Calculated properties

Li2N2S3O3 (space group C2) / revPBE+D3(BJ) (remark: doubtful: the cell and its end members may not have kept one structure) / mixing energy relative to LiNO3 and LiNS3 in the R-3c structure: 83.75 meV per atom